Computed values

Formula & Symmetry & System & Method & Remark & Ionization potential (IP) [eV] & observed \\
\hline
ordered GaP0.5As0.5 & P3m1 & (11-20)-oriented surface, 5.9 Å thick layer & revPBE & - & 5.4 & - \\
wurtzite zinc sulfide & - & (10-10)-oriented surface, 9.8 Å thick layer & DFT (LDA) & - & 6.3 & ZnS (phase not stated): ionisation energy = 7.5 eV (photothreshold) \\
ordered AlTe0.5Se0.5 & - & Bi-for-Se substitution in a sheet, 1-in-12 replacement & DFT-HSE06 & doubtful & 5.7 & - \\
SiGeO4 & Cmmm & (100) surface, 6.1 Å film & DFT-PBE & - & 8.2 & - \\
Ga3PAs2 & P3m1 & (11-20) surface, 9.9 Å film & DFT-PBE & - & 4.9 & - \\
scheelite-type strontium molybdate & - & (001)-oriented surface, 6.1 Å thick layer & DFT-PBE & - & 7.1 & - \\
W2MoS6 & Cm & 2D sheet, 2 layers thick & HSE06@PBE & doubtful & 5.5 & - \\
AgInI4 & P2/m & 2D sheet, 2 layers thick & DFT-r2SCAN & - & 5.8 & - \\
AgCuGeSe3 & Cm & (010)-oriented surface, 6.2 Å thick layer & DFT-PBE & - & 5.0 & - \\
2H-tungsten ditelluride & - & 2D sheet, 2 layers thick & HSE06@PBE & - & 4.6 & - \\
aluminum nitride (AlN) & - & (110)-oriented slab, ≈11 Å thick, Al → Ga substitution at the outermost Al sites & PW91 & - & 6.0 & - \\
gallium arsenide (GaAs) & - & (110)-oriented surface, 16.3 Å thick layer & DFT-PBE & - & 4.9 & ionisation energy = 5.5 eV (zinc blende, single crystal, (110) face, cleaved in UHV) \\
ordered Zn0.5Cd0.5Te & I-42d & (110)-oriented surface, 4.5 Å thick layer & PBE0@PBE & - & 6.2 & - \\
thorium tritelluride (ThTe3) & P2_1/m & 2D sheet, layer number N = 1 & rVV10 & - & 5.7 & - \\
ZrPtS2Se2 & Pm & 2D sheet, 2 layers thick & DFT-r2SCAN & doubtful & 5.2 & - \\
CsNa2BO3 & Pmmn & (100)-oriented surface, 8.8 Å thick layer & HSE06@PBE & - & 5.4 & - \\
ordered In0.5Ga0.5As0.75Sb0.25 & Cm & (010)-oriented surface, 10.6 Å thick layer & DFT-PBEsol & - & 4.8 & - \\
Na3As-type sodium antimonide & - & (0001)-oriented surface, 19.1 Å thick layer & DFT-r2SCAN & - & 2.9 & Na3Sb (P63/mmc): ionisation energy = 3.1 eV (film, photoelectric threshold energy, photoemission threshold) \\
trigonal tellurium & - & (10-11)-oriented surface, 9.5 Å thick layer & rSCAN & - & 4.7 & Te (P3121): ionisation energy = 4.9 eV (photoemission threshold) \\
half-Heusler LuNiSb & F-43m & (110) surface, 4.4 Å film & DFT-r2SCAN & - & 3.5 & - \\
Ta2Mo2O11 & R-3m & 2D sheet, 2 layers thick & HSE06@PBE & - & 9.8 & - \\
Ge2S3Se & - & sheet & PW91 & doubtful & 5.8 & - \\
theta-Al2O3 & C2/m & (110) surface, 5.7 Å film & HSE06@PBE & - & 8.5 & - \\
scandium aluminate (ScAlO3) & C2/m & (100)-oriented surface, 12.5 Å thick layer & DFT-PBE & - & 6.4 & - \\